Calculated properties

r2SCAN ΔSCF gives the In(Zn) defect in indium gallium zinc oxide [P2/m] (Ga and Zn ordered in rows, charge +1, atom: In with 5 O at 2.05 to 2.25 Å, part of the defect) (remark: such values missed their lab check, which had only other elements) a core-level In 3d binding-energy shift (relative to the mean over In's sites in the perfect crystal) of 0.68 eV, an initial-state part of the In 3d shift (relative to the mean over In's sites in the perfect crystal) of 0.69 eV and a final-state (screening) part of the In 3d shift (relative to the mean over In's sites in the perfect crystal) of -0.01 eV.